Simulation summary

GGA-PBEsol run on AlSb [F-43m], neutral Al-on-Sb antisite, 32-atom cell (remark: doubtful) finished: M_tot per cell = 0.211 μ_B, largest on-site spin moment = 0.013 μ_B
mBJ run on cristobalite-like boron phosphate, Ge atom occupying a B lattice site (Ge(B)), on 1 of 5 sublattice sites finished: M_tot per cell = 1 μ_B, largest on-site spin moment = 0.412 μ_B
revPBE run on rhombohedral Sn3Ge3N8 [#166], neutral Sn vacancy (V(Sn)), 28-atom supercell finished: M_tot per cell = 4 μ_B, largest on-site spin moment = 0.622 μ_B
HSE run on trigonal AlInSb2 [#156], neutral Sb vacancy (V(Sb)) (next to 1 Al and 3 In), 36-atom supercell (remark: doubtful: the k-mesh, or the interpolation on it, may be too coarse) finished: M_tot per cell = 1 μ_B, largest on-site spin moment = 0.065 μ_B
GGA-PBEsol run on trigonal AlInN2 [#156], neutral N vacancy (V(N)) (next to 1 Al and 3 In), 36-atom supercell (remark: doubtful) finished: M_tot per cell = 0.370 μ_B, largest on-site spin moment = 0.020 μ_B
r²SCAN run on cubic In4HgMgS8 [#216], Au atom occupying a Hg lattice site (Au(Hg)), on 1 of 4 sublattice sites finished: M_tot per cell = 1 μ_B, largest on-site spin moment = 0.193 μ_B
PW91 run on YScInN3 [P3m1], neutral Sc vacancy (site 2 of 2), 36-atom cell (remark: doubtful: the moment doesn't fit the electron count, so bands are partly filled on this k-mesh) finished: M_tot per cell = 2.225 μ_B, largest on-site spin moment = 0.290 μ_B
GGA-PBEsol run on trigonal GeSi3 [#156], Ga atom occupying a Si lattice site (Ga(Si)) (site 9 of 9), doped with 2.78% gallium (remark: doubtful) finished: M_tot per cell = 0.363 μ_B, largest on-site spin moment = 0.018 μ_B
r²SCAN+rVV10 run on cobalt blue (CoAl2O4), neutral Co vacancy (V(Co)), 28-atom supercell finished: M_tot per cell = 2.999 μ_B, largest on-site spin moment = 2.964 μ_B
GGA-PBEsol run on rhombohedral Sn2CdMgO6 [#146], Au atom occupying a Mg lattice site (Au(Mg)), on 1 of 4 sublattice sites finished: M_tot per cell = 0.999 μ_B, largest on-site spin moment = 0.505 μ_B
LDA run on monoclinic AlGa2In3N6 [#8], neutral Ga vacancy (V(Ga)) (site 2 of 2), 36-atom supercell finished: M_tot per cell = 2.932 μ_B, largest on-site spin moment = 0.693 μ_B
r²SCAN run on As2Te3, neutral Te-on-As antisite in a sheet, 30-atom cell finished: M_tot per cell = 1 μ_B, largest on-site spin moment = 0.291 μ_B
HSE run on PtZrS2Se2, Cl atom occupying a Se lattice site (Cl(Se)) (next to 1 Pt and 2 Zr) in a sheet, doped with 8.33% chlorine (remark: doubtful) finished: M_tot per cell = 1 μ_B
PBE+rVV10L run on Sr2HfTiO6 [I4/m], Bi substituting for Hf, 1 in 4 (remark: doubtful) finished: M_tot per cell = 0.109 μ_B, largest on-site spin moment = 0.019 μ_B
GGA-PBEsol run on K4ICl3 [Pm-3m], neutral K vacancy (next to 6 Cl), 32-atom cell (remark: doubtful) finished: M_tot per cell = 0.246 μ_B, largest on-site spin moment = 0.022 μ_B
PBE+D3(BJ) run on monoclinic ZrHf3Se6Te2 [#6], neutral Se vacancy (V(Se)) (site 1 of 6), 24-atom supercell (remark: doubtful: the moment doesn't fit the electron count, so bands are partly filled on this k-mesh) finished: M_tot per cell = 1.016 μ_B, largest on-site spin moment = 0.157 μ_B
GGA-PBEsol run on YInO3 [R3c], Ce substituting for In, 12.5% Ce (remark: doubtful: the moment doesn't fit the electron count, so bands are partly filled on this k-mesh) finished: M_tot per cell = 0.570 μ_B, largest on-site spin moment = 0.586 μ_B
HSE run on trigonal HfAsI [#156], neutral Hf self-interstitial (Hf(i)), -1% biaxial strain in the (0001) plane of the ordered structure, 27-atom supercell (remark: doubtful) finished: M_tot per cell = 2 μ_B
GGA-PBEsol run on tetragonal HZO [#115], neutral Zr vacancy (V(Zr)), 24-atom supercell finished: M_tot per cell = 4 μ_B, largest on-site spin moment = 0.692 μ_B
r²SCAN+rVV10 run on Ba2ZrTiO6 [Fm-3m], neutral Zr vacancy, 40-atom cell (remark: doubtful: the moment doesn't fit the electron count, so bands are partly filled on this k-mesh) finished: M_tot per cell = 3.353 μ_B, largest on-site spin moment = 0.400 μ_B
LDA+U run on tetragonal SnPb3O4 [#99], Cu atom occupying a Sn lattice site (Cu(Sn)), on 1 of 4 sublattice sites finished: M_tot per cell = 1 μ_B, largest on-site spin moment = 0.591 μ_B
GGA-PBEsol run on layered lithium cobalt oxide [#166], neutral F interstitial (F(i)), 28-atom supercell finished: M_tot per cell = 1 μ_B, largest on-site spin moment = 0.267 μ_B
LDA+U run on manganese aluminate spinel, neutral Al vacancy (V(Al)), 28-atom supercell (remark: doubtful) finished: M_tot per cell = 0.002 μ_B, largest on-site spin moment = 4.144 μ_B
PBE+D3 run on Mg6SnZnO8 [C2/m], Al substituting for Mg (site 1 of 3), 8.33% Al (remark: doubtful: the moment doesn't fit the electron count, so bands are partly filled on this k-mesh) finished: M_tot per cell = 0.510 μ_B, largest on-site spin moment = 0.116 μ_B
GGA-PBE run on SnC [P3m1], N substituting for C (site 1 of 5), 6.67% N (remark: doubtful: the moment doesn't fit the electron count, so bands are partly filled on this k-mesh) finished: M_tot per cell = 0.575 μ_B, largest on-site spin moment = 0.044 μ_B
PBE0 run on triclinic Al2GaInSe6 [#1], Ti atom occupying an Al lattice site (Ti(Al)) (site 1 of 2), doped with 25% titanium finished: M_tot per cell = 1 μ_B, largest on-site spin moment = 0.888 μ_B
GGA-PBEsol run on 3C-silicon carbide [#216], P atom occupying a C lattice site (P(C)), doped with 3.7% phosphorus (remark: doubtful) finished: M_tot per cell = 0.006 μ_B, largest on-site spin moment = 0.000 μ_B
GGA-PBE run on monoclinic InSc2N3 [#12], neutral In vacancy (V(In)), 24-atom supercell (remark: doubtful: the moment doesn't fit the electron count, so bands are partly filled on this k-mesh) finished: M_tot per cell = 0.830 μ_B, largest on-site spin moment = 0.159 μ_B
RPBE run on Al3InO6 [R3], neutral Al interstitial, 40-atom cell (remark: doubtful) finished: M_tot per cell = 0.213 μ_B, largest on-site spin moment = 0.015 μ_B
GGA-PBE run on tetragonal barium aluminum tantalate [#123], Sn atom occupying an Al lattice site (Sn(Al)), on 1 of 4 sublattice sites (remark: doubtful) finished: M_tot per cell = 0.110 μ_B, largest on-site spin moment = 0.022 μ_B
GGA-PBEsol run on orthorhombic perovskite potassium niobate, neutral O vacancy (V(O)) (site 2 of 2), 30-atom supercell at -1% (100) epitaxial strain (remark: doubtful) finished: M_tot per cell = 0.497 μ_B, largest on-site spin moment = 0.080 μ_B
GGA-PBEsol run on monoclinic TiMg2SiO6 [#8], neutral Mg vacancy (V(Mg)) (6-fold site), 30-atom supercell finished: M_tot per cell = 0.000 μ_B, largest on-site spin moment = 0.000 μ_B